First-principles data

crystal; symmetry; functional; result
In2AlO4; R-3m; DFT (r2SCAN); volume per atom 12.1 Å3/atom
Be3Zr2O7(001) surface; P-42_1m; DFT (r2SCAN); E_surf 1.43 J/m²
LaCuO3; Pnma; r²SCAN+U; "density 7.20 g/cc; ΔE vs. competing phases 14 meV per atom"
KSrTiRuO6; F-43m; r²SCANh; density 5.25 g/cc